Cu₃ScO₆ in Cmmm was studied in r2SCAN shifted to the HSE06 gap, where its refractive index at long wavelengths equals 3.14, its electronic permittivity equals 9.83, its refractive index at 589 nm equals 4.03, its birefringence at long wavelengths equals 0.247, its birefringence at 589 nm equals 0.290 and its onset of direct absorption at 1 per μm equals 1.84 eV.